DFT results

Crystal, Symmetry, Method, DOS(E_F) [per eV per atom]
tetragonal Ca₃Co₈P₈Y, P4/mmm, DFT (r2SCAN), 0.41
Nb3SiS6, P6322, DFT (r2SCAN), 0.27